First-principles data

## (101)-oriented alpha-cristobalite SiO2 with 4.9 Q3 Si-OH surface sites per nm², band of the Si-O stretch of OH bonded to Si (one mode per cell) at the reacting site after the step O-H* + Hf(OEt)4 → O-Hf(OEt)3* + EtOH, simulation cell of 1.6 nm²
r²SCAN+rVV10 results
remark: the product may have lower forms
mean length of the stretching bonds: 1.612 Å
Cartesian force constant between the bond's two atoms (along the bond): 28.4 eV/Å²